formula & space group & system & functional & remark & result \\
\hline
c-Si & - & Pt–Ge complex (PtSi–GeSi), total magnetic moment 0 μB for q = +2 and 1 μB for q = +1 & HISS & the pair isn't bound at some charges; this method missed its lab check & transition level above valence band (+2/+1) 0.14 eV; transition level below conduction band (+2/+1) 1.28 eV \\
gas-phase dissociative electron attachment e⁻ + Co(CO)2(NO)(SMe2) → Co(CO)2(NO)⁻ + Me2S & - & - & ωB97M-V//ωB97X-D3(BJ) & not checked against measurements; spin-contaminated & thermochemical threshold energy at 0 K -0.50 eV \\
amorphous SiO2 with 4.1 OH per nm² & - & band of the symmetric C-H stretch of CH3 bonded to Si (2 modes per cell) at the reacting site after the step O-H* + SiMe3(OEt) → O-SiMe2(OEt)* + CH4, 1.5 nm² cell & r²SCAN+rVV10 & not checked against measurements; one small patch, and a learned potential made the glass; the product may have lower forms & infrared intensity (per cell, field normal to the surface) 0.8 km/mol \\
SiO2 on the polar faces of 4H-SiC & - & C atom (bonded to 1 H at 1.08 Å and 3 Si at 1.86 to 1.87 Å; bonded to the added H; 3.9 Å into the 4H-SiC from the interface at the Si face (0001) of 4H-SiC) at a Si vacancy with added 3 H (charge 0; spin moment 1 μB; 3.1 Å into the 4H-SiC from the interface at the Si face (0001) of 4H-SiC) in a stack & PBEsol ΔSCF on HSE06 geometries & atoms' shifts narrowly missed their lab check; one small model of the interface; the mean of any spin-split line & core-level C 1s binding-energy shift (relative to the mean line inside the 4H-SiC without the defect) -0.06 eV \\
β-Si$_{3}$N$_{4}$(0001) with 6.0 NH$_{2}$/nm² and 6.0 NH/nm² & - & band of the antisymmetric Si-N stretch of NH2 bonded to two Si (one mode per cell) at the reacting site before the step N-MoCl4* + NH3 → N-MoCl3(NH2)* + HCl (earlier: MoCl5 binds at N-H and loses Cl as HCl; one surface proton had also moved), supercell cross-section 1.5 nm² & PBEsol & not checked against measurements; less sure, as it couples to atoms that were held & infrared intensity (per cell, field normal to the surface) 0.4 km/mol \\
3C-SiC & F-43m & Cu on C's site, neutral, 3 unpaired electrons, 1e20 defects/cm³ & r²SCAN + T-matrix and Boltzmann transport & this method missed its lab check; leaves out scattering by the defect's spin or reorientation; may not be converged in the phonon mesh & lattice thermal conductivity at 300 K (with only the defect's mass change) 256 W/(m K); lattice thermal conductivity at 300 K (with only the defect's force-constant change) 270 W/(m K) \\
Al$_{7}$BN$_{8}$ & Cm & As interstitial defect (As$_{\mathrm{i}}$), ordered phase of the alloy & r²SCAN & - & distance from the As atom to its nearest neighbour, N (charge +1) 1.94 Å \\
bare, unpassivated (001) surface of the C54 polymorph of TiSi$_{2}$ & - & N atom (in C8H24N4Ta; bonded to 2 C and Ta; N-C 1.44 to 1.46 Å, N-Ta 2.04 Å) of reacted Ta(NMe2)5 (split into C8H24N4Ta (on Si and Ti) and C2H6N (on Ti)), at a coverage of 0.64/nm² & PBEsol ΔSCF on r²SCAN+rVV10 geometries & not checked against measurements; the thin slab distorts; the surface is metastable, as it has a lower form; other products may be lower & core-level N 1s binding-energy shift (relative to N bonded to 2 C and Ta in gaseous Ta(NMe2)5, a mean over 5 such atoms, after adding the adsorbate-free surface's work function) -0.69 eV \\
gaseous WH4 & - & name: tungsten tetrahydride & G0W0@ωB97X-D3(BJ)//ωB97X-D3(BJ) & not checked against measurements & binding energy of occupied level 1 (counted from the highest, with levels of like energy grouped) 8.9 eV; binding energy of occupied level 2 (counted from the highest, with levels of like energy grouped) 11.7 eV; binding energy of occupied level 3 (counted from the highest, with levels of like energy grouped) 12.0 eV; binding energy of occupied level 4 (counted from the highest, with levels of like energy grouped) 12.9 eV; binding energy of occupied level 5 (counted from the highest, with levels of like energy grouped) 13.3 eV \\
bond-breaking step CH$_{3}$CH$_{2}$I* → C$_{2}$H$_{5}$* + I* on fluorine-precovered ruthenium (0001), 11.8 F nm⁻² & - & cell cross-section 1.02 nm^2 & optB88-vdW//rev-vdW-DF2 & not checked against measurements; the layer rearranges into a higher form than its reference, and a lower one may exist & reaction energy (each species adsorbed separately) 0.52 eV \\
Al$_{2}$SiO$_{5}$ on (0001) GaN & - & N atom (bonded to 1 Si at 1.78 Å and 3 Ga at 2.00 to 2.01 Å; bonded to the added Si; 1.5 Å into the GaN from the interface at the Ga face (0001) of GaN) at a Ga dangling bond (backed by three N) with Si in place of the Ga (charge +1; spin moment 1 μB; 1.0 Å into the GaN from the interface at the Ga face (0001) of GaN) in a stack & PBEsol ΔSCF on HSE06 geometries & atoms' shifts narrowly missed their lab check; one small model of the interface & initial-state part of the N 1s shift (relative to the same atom without the defect) 0.96 eV; final-state (screening) part of the N 1s shift (relative to the same atom without the defect) -0.02 eV \\
gas-phase conversion of TiH$_{2}$I$_{2}$ to TiH$_{3}$I via protonolysis by H$_{2}$ with release of HI & - & - & collision-limit rate theory on r²SCAN-D4//ωB97X-D3(BJ) & the same calculation in ωB97M-V missed its lab check on rates; no saddle was found, and the real rate may be far lower & log10 of an upper bound on the rate constant in cm³ molecule⁻¹ s⁻¹ (100 °C, high-pressure limit) -36.0; log10 of an upper bound on the rate constant in cm³ molecule⁻¹ s⁻¹ (200 °C, high-pressure limit) -30.1; log10 of an upper bound on the rate constant in cm³ molecule⁻¹ s⁻¹ (300 °C, high-pressure limit) -26.3; log10 of an upper bound on the rate constant in cm³ molecule⁻¹ s⁻¹ (400 °C, high-pressure limit) -23.6 \\
bare β-Ga2O3(010) & - & N atom (in C2H6N; bonded to 2 C, and to Ga of the surface) of reacted SiH(NMe2)3 (split into C4H12N2Si (on Ga and O), H (on Ga) and C2H6N (on Ga)), coverage 0.73 per nm² & PBEsol ΔSCF on r²SCAN+rVV10 geometries & its lab check passed, but had no case like this; the surface is metastable, as it has a lower form; other products may be lower & core-level N 1s binding energy (from the vacuum level of the adsorbate-free surface, calibrated to one measured line) 403.78 eV \\
amorphous In-Ga-O with In:Ga = 3:1 & - & Ga atom (bonded to 5 O at 1.87 to 2.00 Å), quenched, defect-free, sample ID 8 & r²SCAN with semicore states & such values missed their lab check; a learned potential made the glass & quadrupole coupling C_Q of ⁷¹Ga 24.8 MHz \\
gas-phase ligand-exchange reaction YCl$_{3}$ + SiH$_{2}$Cl$_{2}$ → YHCl$_{2}$ + SiHCl$_{3}$ & - & - & transition-state theory with Eckart tunneling on PBE0-D3(BJ)//ωB97X-D3(BJ) & not checked against measurements; in ωB97M-V at 300 °C it's limited by the products' separation, so only an upper bound & log10 of the rate constant in cm³ molecule⁻¹ s⁻¹ (100 °C, high-pressure limit) -28.4; log10 of the rate constant in cm³ molecule⁻¹ s⁻¹ (200 °C, high-pressure limit) -24.2; log10 of the rate constant in cm³ molecule⁻¹ s⁻¹ (300 °C, high-pressure limit) -21.5; log10 of the rate constant in cm³ molecule⁻¹ s⁻¹ (400 °C, high-pressure limit) -19.5 \\
TaAs & I4$_{1}$md & freestanding (001) thin film (t = 1.17 nm), 8 atomic planes, different top and bottom terminations (top: Ta), ordered array of 8.4 H adatoms per nm² on the upper surface, at 300 K, current flow in the poorer-conducting in-plane ⟨100⟩ direction & PBEsol on rescaled r²SCAN geometries & not checked against measurements; for the clean film: a lower magnetic state may have been missed & ratio to the clean film's ballistic conductance (along the same crystal direction) 0.823 \\